α-cristobalite SiO2(101) with a single-silanol density of 4.9 nm⁻², band of the Si-O stretch of O bonded to Mo and Si (mixed with the Mo-O stretch of O bonded to Mo and Si; one mode per cell) at the reacting site after the step O-MoCl4* + H2O → O-MoCl3(OH)* + HCl (earlier: MoCl5 binds at O-H and loses Cl as HCl), simulation cell of 1.6 nm² / rev-vdW-DF2 (remark: the product may have lower forms) / average length of the bonds undergoing the stretching vibration 1.678 Å